[r2SCAN+rVV10] isolated Ru adatom on Cu(100) under 1.5% biaxial tensile strain: energy change on exchange with a surface atom = -0.681 eV
[rev-vdW-DF2] CH3N* → CH3* + N* on Ru(0001) (remark: not checked against measurements): reaction energy (each species adsorbed separately) = -0.24 eV
[ωB97M-V//ωB97X-D3(BJ)] gaseous Ru(Me-amd), name: (N,N'-dimethylacetamidinato)ruthenium (remark: a ground state's spin is unsure): change in the anion's energy on relaxing from the neutral's geometry = -0.11 eV
[r2SCAN-D4//ωB97X-D3(BJ)] gaseous GaMe(OSiMe3), name: methyl(trimethylsiloxo)gallium (remark: not checked against measurements): vertical ionization energy = 7.48 eV, adiabatic ionization energy = 6.40 eV, vertical electron affinity = 1.00 eV, adiabatic electron affinity = 1.48 eV, anion vertical detachment energy = 1.82 eV
[HSE06-D3(BJ)//r2SCAN+rVV10] a-Al2O3 slab with 7.2 surface OH per nm², reaction [CH3O3S]* + MoO2Cl2 → Cl* + [CH3O3S]MoO2Cl at a full inhibitor layer of methanesulfonic acid (bound by MeSO3H + OH* → CH3SO3* + H2O; 3.6 per nm²), slab cell with a surface area of 1.11 nm² (remark: not checked against measurements; one patch of a glass that a learned potential made; the slab has a lower form): reaction energy (from the separated reactants to the separated products) = 1.08 eV
[transition-state theory on HSE06-D3(BJ)//r2SCAN+rVV10] α-cristobalite SiO2(101) with 4.9 single silanols per nm², etch step (*O)3Si(CF3) + H2O(g) → (*O)2Si(CF3)(OH) + *OH (H2O breaking the Si-O back bond), 1.63 nm² cell (remark: r2SCAN+rVV10 missed its lab check on barriers; a higher saddle may lie on the way): log10 of the rate of crossing the barrier in s⁻¹ (from the gas at 1 Torr, per free site, 25 °C) = -14.3, log10 of the rate of crossing the barrier in s⁻¹ (from the gas at 1 Torr, per free site, 250 °C) = -7.4, log10 of the rate of crossing the barrier in s⁻¹ (from the gas at 1 Torr, per free site, 600 °C) = -3.6, log10 of the rate constant of crossing the barrier in s⁻¹ (from the adsorbed state, 25 °C) = -11.4, log10 of the rate constant of crossing the barrier in s⁻¹ (from the adsorbed state, 250 °C) = -1.2, log10 of the rate constant of crossing the barrier in s⁻¹ (from the adsorbed state, 600 °C) = 4.1
[r2SCAN] Cl substituting for Co at the coincidence interface of B20 CoSi(001) with Ta-terminated WC-type TaN(0001), substituting on the most open Co site, one solute atom per 1.54 nm², matched at 8:21 surface cells, rotated by 0°, TaN strained by -0.5% and -1.5% (remark: not checked against measurements; an idealized interface, with no sites tried inside the TaN; the host has moments that may be an artifact; the interface was relaxed in a higher electronic state): segregation energy from a substitutional site in bulk CoSi (negative if bound) = -2.76 eV
[r2SCAN] a-In–Ga–Zn–O with cation ratio In:Ga:Zn = 2:1:3, Zn atom (bonded to 4 O; 3.91 Å from the defect) at interstitial H (charge -1; as a hydroxyl; nearest metals Ga at 2.4 Å, Zn at 2.5 Å, Zn at 2.5 Å, In at 2.5 Å and Zn at 2.6 Å) (remark: such values missed their lab check; a learned potential made the glass; it may ionize in a larger cell; metals trap two of the electrons, and in HSE06 such forms are almost never as stable as charge +1; includes a lasting rearrangement of the glass): quadrupole coupling C_Q of ⁶⁷Zn = 17.1 MHz, field-gradient asymmetry η = 0.77
[transition-state theory on optB88-vdW//r2SCAN+rVV10] a-Si3N4 with an areal density of 4.3 per nm² for NH2 and 4.3 per nm² for NH, reaction RuO4 → RuO4* (in which the surface's Si-N bond parts) at a full inhibitor layer of octylphosphonic acid (bound by OctPO3H2 + NH2* → PC8H18O3* + NH3; 4.3 per nm²), 1.16 nm² surface unit cell, gas-phase pressure of 10 Pa (remark: not checked against measurements; from a constrained structure, not a true saddle; its edge-sharing tetrahedra may be unusually reactive; one patch of a glass that a learned potential made; the final products' energy is unknown; the slab has a lower form; with estimated vibrations): log10 of the net rate per site in s⁻¹, ignoring competing reactions (150 °C) = -59.7, log10 of the net rate per site in s⁻¹, ignoring competing reactions (250 °C) = -48.1, log10 of the net rate per site in s⁻¹, ignoring competing reactions (350 °C) = -40.2
[PBE0-D3(BJ)/SMD//B3LYP-D4] Si–N bond scission by aqueous HF/H3PO4 in the SiN_x model cluster Si(OH)3-NH2, explicit solvation by 3 extra waters, 1 molar etchant in preassociated form, associative channel (remark: this method missed its lab check; ωB97M-V's Si-N barriers are far below those from measured etch rates): Gibbs energy barrier at 25 °C (largest rise from the reactants or any minimum reached first) = 26.8 kJ/mol, log10 of the Eyring rate per bond in s⁻¹ (25 °C, 1 mol/L of preassociated etchant) = 8.1
[r2SCAN+rVV10//rev-vdW-DF2] layer of F adatoms on the N-terminated ε-TaN(10-11) surface, lateral cell area: 1.12 nm² (remark: not checked against measurements): mean formation energy per adsorbate (0.9 per nm², against F2(g)) = -5.37 eV, mean formation energy per adsorbate (3.6 per nm², against F2(g)) = -5.36 eV, mean formation energy per adsorbate (7.1 per nm², against F2(g)) = -5.05 eV, mean formation energy per adsorbate (10.7 per nm², against F2(g)) = -4.79 eV, mean formation energy per adsorbate (12.5 per nm², against F2(g)) = -4.55 eV
[PBEsol on HSE06 geometries] diamond cubic Si (Fd-3m), Si_i-Ge_Si associate, charge +1, spin 1/2, about Cs symmetry, nucleus: Si with 5 Si at 2.35 to 2.47 Å, 2.41 Å from the atom with the most spin, mean of 2 alike (remark: this charge is never the stable one; the isotropic part lacks core polarization): isotropic ²⁹Si hyperfine coupling a = -34.0 MHz, axial ²⁹Si hyperfine coupling b (A∥ = a + 2b) = -2.60 MHz